Crystal; Symmetry; Functional; Heat of formation [eV per atom]
monoclinic LaTlO3; P2_1/m; DFT-r2SCAN; -2.20
hexagonal ZrMnS2; P6_3/mmc; DFT-r2SCAN; -1.45